DFT results

MACE-MPA-0 (machine-learned potential) predicts that Bi₆Sn₃SbAs₂ (C2/m) has a volume per atom of 30 Å^3/atom.

HSE predicts that La₄N₂O₃ (C2/m) has an a-axis lattice constant of 12.19 Å, a unit-cell parameter b of 3.685 Å, a c-axis length of 9.379 Å, a theoretical density of 6.056 g/cm3, an average distance from each atom to its closest neighbor of 2.398 Å and a lattice parameter β (conventional cell) of 124.7 degrees.

HISS gives Ga₃RuMg₂ (R3̄m) a density of states within about 0.4 eV of the Fermi energy of 0.305 states/eV per atom.

r2SCAN+SOC gives Y substituting for Sn in L12 Pt3Sn (Pm-3m) (1 in 8) a density of states within about 0.4 eV of the Fermi energy of 0.354 states/eV per atom.

r²SCAN predicts that the W_Nb defect in Nb₂HfC₃ (P3̄m1) (1 in 8) has an a-axis lattice constant of 3.201 Å, a c-axis length of 7.805 Å, a doped-site bond distance d_avg, averaged over the 6 nearest neighbours of 2.226 Å and a relative variation of the volume per atom of -0.769 %.

HSE gives the (110) surface of Rb3BAs2 (C2/c) (13.0 Å film) an average distance from each atom to its closest neighbor of 2.591 Å, a film thickness (nucleus to nucleus) of 11.36 Å and a minimum nearest-neighbour distance of 1.863 Å.

optPBE-vdW predicts that the N_C defect (site 3 of 3) in AlRuTi₅C₃ (R3m) (1 in 12) has a density of states within about 0.4 eV of the Fermi energy of 0.476 states/eV per atom.

HSE gives Pt₅Se₄ (P2₁/c) a density of states within about 0.4 eV of the Fermi energy of 0.247 states/eV per atom.

PET-OMat-S+D3(BJ) (machine-learned potential) gives the (100) MoCs₂OBr₅ surface (I4mm) (11.2 Å film) a surface energy of 0.2 J m⁻².

r2SCAN+D3(BJ) predicts that the Ge_As defect in AlIn₃AsSb₃ (Amm2) (1 in 4) has an energy of substitution of 1.2 eV.

HSE predicts that the (112̄0) Al₄CdAs₄Se surface (R3m) (8.1 Å film) has a surface energy of 0.7 J m⁻².

GGA-PBEsol gives a neutral S vacancy (site 6 of 9) in a sheet of W2Mo3S9Se (30-atom cell) (remark: doubtful) an electron affinity (EA) of 4.6 eV.